Within MACE-MPA-0+D3(BJ) (machine-learned potential), Nb4Ir4Ga2BiSb (I-4) is found to have a volume of 19.3 Å³/atom.
The (110) surface plane of Heusler AlPd2Sc (Fm-3m, cubic) (8.9 Å film) was studied in mBEEF, where its calculated band gap equals 0.00 eV.
Within r²SCAN, Sn3Ge4 (Cm, monoclinic) is found to have a lattice constant a of 7.431 Å, a lattice constant b of 4.291 Å and a lattice constant c of 24.73 Å.
The (001) surface plane of NiPd2RuGe2 (P42/nmc, tetragonal) (6.4 Å film) was studied in GGA-PBEsol, where its surface energy equals 1.40 J/m2.
The (010) surface of La2Fe2Al2C (C2/m) (6.3 Å film) was studied in LDA, where its density of states within about 0.2 eV of the Fermi level equals 1.204 states/eV per atom.
A platinum atom occupying a cobalt lattice site (site 1 of 2) in Co2Ca3O6 (R-3c, rhombohedral) (1 in 8) was studied in LDA (remark: doubtful: it includes the strain energy of another functional's geometry), where its substitution energy equals 1.51 eV.
The (110) surface of AgInSn (F-43m) (4.7 Å film) was studied in HSE06, where its calculated band gap equals 0.00 eV.
The (0001) surface of Co3Ni3Cu (P63/m) (10.0 Å film) was studied in r2SCAN+rVV10, where its work function equals 5.01 eV.
Within r²SCAN, ordered SrIrSi2.5Ge0.5 (Amm2, orthorhombic) is found to have a mean distance from Si to its nearest neighbour of 2.390 Å.
Hf2TaS4Se2 (P-3m1) was studied in LDA, where its density of states within about 0.4 eV of the Fermi level equals 0.258 states/eV per atom.
A neutral indium antisite on the tellurium site in In3AgSb2Te2 (P-4m2, tetragonal) (32-atom cell, from the pure elements) was studied in r2SCAN+D3(BJ)+SOC (remark: doubtful: it includes the strain energy of another functional's geometry), where its formation energy equals 1.96 eV.
Within HSE06, the (010) surface plane of YCaO2Cl (C2/m, monoclinic) (7.9 Å film) is found to have a surface energy of 0.76 J/m2.